Simulation summary

Ni(CO)2 on Ni/Si-terminated NiSi(111) | rev-vdW-DF2 | net Bader charge on the adsorbate -0.22 e | work function change on adsorption (one adsorbate per 1.16 nm²) 0.06 eV | highest harmonic wavenumber of the adsorbate 2024 cm-1
amorphous Al2O3 with 7.2 OH per nm², reaction Ru(cymene)(chd) → Ru(cymene)* + chd (Ru(cymene)(chd) = (1,3-cyclohexadiene)(p-cymene)ruthenium), 1.11 nm² cell | HSE06-D3(BJ)//r2SCAN+rVV10 (remark: not checked against measurements; one patch of a glass that a learned potential made; other bonds change too; the slab has a lower form) | reaction energy (from the separated reactants to the separated products) 2.31 eV
amorphous indium-zinc oxide (5:1 In:Zn), O atom (bonded to 3 In and 1 Zn; 2.80 Å from the defect) at an O vacancy holding two H (charge 0; as two H on metals; the missing O was bonded to 3 In; nearest metals In at 2.0 Å, In at 2.1 Å, In at 2.3 Å, In at 2.8 Å and In at 3.3 Å) | DFT-r2SCAN (remark: such values missed their lab check; a learned potential made the glass; the sign means little, as η is near 1) | quadrupole coupling C_Q of ¹⁷O 3.10 MHz | field-gradient asymmetry η 0.90
a-InGaZnO4 at a low density of 4.75 g/cm³, O atom (of a hydroxyl; neighbours Zn at 1.90 Å (which has 4 O), In at 2.42 Å (5 O); H at 0.965 Å; 0.97 Å from the defect) at interstitial H (charge -1; as a hydroxyl; nearest metals Zn at 2.5 Å, In at 2.9 Å, Ga at 3.3 Å, Ga at 3.4 Å and Zn at 3.6 Å) | r2SCAN ΔSCF (remark: a learned potential made the glass; it may ionize in a larger cell; metals trap two of the electrons, and in HSE06 such forms are almost never as stable as charge +1; without the cell's charged background, about 0.2 eV higher per unit of positive charge) | core-level O 1s binding-energy shift (relative to its element's mean in the defect-free film) 0.33 eV
α-germanium monotelluride, substitutional Zr impurity at the Ge site (Zr_Ge) | r2SCAN+rVV10 with HSE06 band edges (remark: not converged with the cell's size; spin-orbit coupling matters here, and is left out; less sure for a partly filled d or f shell; a charge may not be stable; this method missed its lab check) | transition level above valence band (+2/+1) 0.41 eV | transition level below conduction band (+2/+1) 0.30 eV
the reaction CoCl2* + SiH3* → CoCl* + SiH3Cl* on Co(0001) | rev-vdW-DF2 (remark: this method missed its lab check; no saddle was found on the path; a reactant or product has no intact minimum) | energy of the proposed path's top above the separately adsorbed reactants 2.44 eV
cleavage of the In–Sb bond by aqueous OH⁻ in the In(OH)2(H2O)-SbH2 cluster model of InSb, 3 extra explicit H2O, [etchant] = 1 M, hydrolysis pathway | ωB97M-V/C-PCM//B3LYP-D4 (remark: this method missed its lab check; the metal has fewer neighbors than in many solids, so may react far more easily than its film; the metal may hold too few waters; ωB97M-V's barriers on metals are below measured ones) | Gibbs energy barrier at 25 °C (largest rise from the reactants or any minimum reached first) 119.8 kJ/mol | log10 of the Eyring rate per bond in s⁻¹ (25 °C, 1 mol/L of etchant) -8.2
isolated neutral Ge–Tc atom pair, lowest potential curve found, separated-atom asymptote set to zero | scalar-relativistic PBE0 (remark: not checked against measurements) | interaction energy (1.3 Å apart) 38.82 eV | interaction energy (1.4 Å apart) 23.73 eV | interaction energy (1.5 Å apart) 13.85 eV | interaction energy (1.6 Å apart) 7.169 eV | interaction energy (1.8 Å apart) 0.179 eV | interaction energy (2 Å apart) -2.442 eV
gaseous CuCl(N2), name: chloro(dinitrogen)copper | ωB97M-V//ωB97X-D3(BJ) (remark: not checked against measurements) | vertical ionization energy 9.89 eV | adiabatic ionization energy 9.83 eV | vertical electron affinity 0.10 eV | adiabatic electron affinity 0.51 eV | anion vertical detachment energy 1.16 eV
O-vacancy defect near the interface of an amorphous Al2O3 film on amorphous InGa3Zn2O8, distance to interface 1 = 5.2 Å, in a-Al2O3, Al coordination number 4 | DFT-HSE06 (remark: one site in one model) | net spin moment (charge state +2) 0.00 μB | shortest distance across the vacancy, Al-Al (charge state +2) 3.14 Å
bare Ru(0001), (1-ethyl-1,4-cyclohexadiene)(ethylbenzene)ruthenium adsorbed on a full inhibitor layer of bis(dimethylamino)dimethylsilane (bound by SiMe2(NMe2)2 → SiC6H17N2* + ½ H2; 1.9 per nm²), 1.57 nm² cell | transition-state theory on r2SCAN+rVV10 (remark: not checked against measurements; with estimated vibrations) | Arrhenius activation energy of molecular desorption (250 °C) 0.66 eV | log10 of the prefactor of molecular desorption in s⁻¹ (250 °C) 19.1 | log10 of the rate constant of molecular desorption in s⁻¹ (150 °C) 11.2 | log10 of the rate constant of molecular desorption in s⁻¹ (250 °C) 12.7
reaction Ta(NH2)Cp(CO)* → TaCp(CO)* + NH2* on N-terminated ε-TaN(10-11) | rev-vdW-DF2 (remark: this method puts whole depositions too far uphill) | reaction energy (each species adsorbed separately) -0.66 eV
gaseous GaO2, name: gallium dioxide | r2SCAN-D4//ωB97X-D3(BJ) (remark: not checked against measurements; a ground state's spin is unsure) | adiabatic ionization energy 10.55 eV
amorphous gallium-zinc oxide (1:5 Ga:Zn), O atom (neighbours Zn at 1.83 Å (which has 3 O), Zn at 1.89 Å (4 O), Zn at 1.94 Å (4 O), Zn at 2.25 Å (5 O); 2.66 Å from the defect) at interstitial H (charge 0; as H on metal; nearest metals Zn at 1.7 Å, Zn at 1.8 Å, Zn at 3.0 Å, Zn at 3.1 Å and Zn at 3.3 Å) | LAK on r2SCAN geometries (remark: a learned potential made the glass; this form is never the stable one in HSE06) | isotropic ¹⁷O hyperfine coupling -25.8 MHz | principal ¹⁷O hyperfine value (smallest in size) -1.9 MHz | principal ¹⁷O hyperfine value (middle in size) -2.2 MHz | principal ¹⁷O hyperfine value (largest in size) -73.4 MHz
gas-phase dissociation W(C2Me2)(CO)4⁺ → W(CO)4⁺ + MeC≡CMe, C2Me2: 2-butyne | ωB97M-V//ωB97X-D3(BJ) (remark: not checked against measurements; far from the other functionals) | dissociation energy at 0 K 3.21 eV
conversion of aqueous [Fe(NO3)(H2O)5]²⁺ to [Fe(NO3)2(H2O)4]⁺ by uptake of NO3⁻ and loss of H2O, ligand, in any protonation state: nitrate | ωB97M-V/C-PCM//B3LYP-D4 with no outer waters (remark: the same calculation in ωB97M-V/SMD missed its lab check) | log10 of the binding constant at 25 °C 4.6